{"compound": "YMn2Ga2C", "space_group": "P4/mmm", "method": "r2SCAN", "Y 4d partial density of states at the Fermi level per eV per Y atom": 0.38, "Mn 3d partial density of states at the Fermi level per eV per Mn atom": 0.44, "Ga 4s partial density of states at the Fermi level per eV per Ga atom": 0.051, "Ga 4p partial density of states at the Fermi level per eV per Ga atom": 0.15, "C 2p partial density of states at the Fermi level per eV per C atom": 0.18}
{"compound": "Mg3WPd12", "space_group": "P4/mmm", "method": "r2SCAN", "bare plasma frequency ωpl [eV]": 3.28, "root-mean-square Fermi velocity [×10⁵ m/s]": 3.05, "ρ0λ product [×10⁻¹⁶ Ω m²]": 17.0, "smallest principal plasma frequency [eV]": 2.39, "maximum Drude plasma frequency [eV]": 3.65, "resistivity scaling figure of merit ρλ for the best axis [×10⁻¹⁶ Ω m²]": 14.6}